## amorphous In-Ga-Zn-O (In:Ga:Zn = 1:4:1), Zn atom (bonded to 5 O; 3.50 Å from the defect) at an O vacancy holding two H (charge +2; as one H on metal and a hydroxyl; the missing O was bonded to 1 In, 1 Ga and 1 Zn; nearest metals Ga at 2.1 Å, Zn at 2.2 Å, In at 2.7 Å, Ga at 2.8 Å and Zn at 3.1 Å)
r2SCAN results
remark: not checked against measurements; a learned potential made the glass; without the cell's charged background, about 0.2 eV higher per unit of positive charge; with the core hole its sign may differ
initial-state chemical shift of the Zn 1s binding energy from its mean in the defect-free film: 0.18 eV
ΔE_B(Zn 1s, initial state) with respect to the same site in the defect-free cell: 0.29 eV

## product complex of the gas-phase abstraction Ru(EtCp)(dmpd) + F → Ru(cyclo[C(CHCH3)CHCHCHCH])(dmpd) + HF, doublet; dmpd: 2,4-dimethylpentadienyl
PBE0-D3(BJ)//ωB97X-D3(BJ) results
remark: not checked against measurements
ΔH_298 with respect to the isolated reactants: -228.6 kJ mol⁻¹

## monoclinic hafnia (space group P21/c, #14), aluminum at the hafnium position next to aluminum at the hafnium position, charge -1, spin 1/2, about C1 symmetry, nucleus: Hf with 7 O at 2.09 to 2.24 Å, 3.38 Å from the atom with the most spin
HSE06 results
remark: this charge is never the stable one
integrated spin magnetization in the atom's Voronoi volume: -0.003 electrons
d-orbital spin population in the atom's PAW sphere: -0.002 electrons

## Co diffusion along the coincidence interface of Cu(111) with Al-terminated wurtzite AlN(0001), matched at 13:9 surface cells, rotated by 13.9°, AlN strained by -2.2% and -2.2%
RPBE results
remark: the same calculation in r2SCAN missed its lab check; an idealized interface
energy of substitutional Co relative to the lowest-energy Co configuration there: 0.00 eV
energy of the Co_Cu–V_Cu pair relative to the most stable Co state there: 0.94 eV
energy of the Co interstitial/interstitialcy relative to the lowest-energy Co configuration there: 1.57 eV

## excess fluorine atom in a-Ti42C17N41, before zero-point correction, for one supercell, atom in its lowest-energy position 2.01 Å, 2.07 Å and 2.26 Å from three nearby Ti atoms
RPBE on rescaled r²SCAN geometries results
remark: not checked against measurements; the glass itself settled at a site, which makes this unsure; a most stable site has a host atom moved to another place, and a lower one may have been missed; a learned potential made the glass
solution energy per atom at the energetically most favourable site, relative to F2(g): -3.79 eV

## gallium(III) nitride, interstitial molybdenum atom, charge +2, spin 1, about Cs symmetry, nucleus: Ga with 3 N at 1.81 to 2.07 Å, 1 Mo at 2.31 Å and 1 Ga at 2.73 Å, 2.31 Å from the atom with the most spin
r²SCAN on HSE06 geometries results
remark: the isotropic part lacks core polarization; in a test radical the isotropic part was over 25% off the all-electron value
Fermi contact term for ⁶⁹Ga: -148 MHz
⁶⁹Ga anisotropic hyperfine parameter b (A∥ = a + 2b): -2.56 MHz

## alpha-quartz silicon dioxide, oxygen vacancy next to fluorine at the oxygen position, overall spin moment 0 μB when the defect charge is +3, 1 μB when it is +2, metastable arrangement when it is +3
r2SCAN results
remark: one charge is never the lowest (negative U); the pair isn't bound at some charges; an unsure charge correction; from an extrapolated curve; such values missed their lab check
Franck–Condon shift d_FC in charge state +3, from the geometry of charge state +2: 2.09 eV

## the aqueous half-reaction [Sn(C6H4O2)(OH)3(H2O)]⁻ + 2 H⁺ + 2 e⁻ ⇌ [Sn(C6H4O2)(OH)]⁻ + 3 H2O, ligand, in any protonation state: catecholate
ωB97M-V/SMD//B3LYP-D4 with 12 explicit outer waters results
remark: the method's mean absolute error on like measurements is 0.19 V
standard redox potential (vs. SHE): 0.02 V